compound & space group & case & theory & remark & result \\
\hline
Si8CGe7 & Pm, no. 6 & - & GFN1-xTB (tight binding) & - & density of states within about 0.4 eV of the Fermi level 0.122 states/eV per atom \\
Ti4SnBiN2 & P-6m2 & As substituting for Bi, 1 in 4 & OFR2 & doubtful: it includes the strain energy of another functional's geometry & substitution energy -1.32 eV \\
V2Ti2HfN5(110) surface & I4/mmm, no. 139 & 4.2 Å thick & r²SCAN & - & mean distance to the nearest neighbour 2.041 Å; distance between the film's outermost nuclei 2.470 Å; shortest distance between two atoms 2.025 Å \\
GeSi5 & P2, no. 3 & V_Ge⁰ center, Ge-rich case, periodic cell with 48 atoms & HSE06 & doubtful: it includes the strain energy of another functional's geometry & formation energy 4.26 eV \\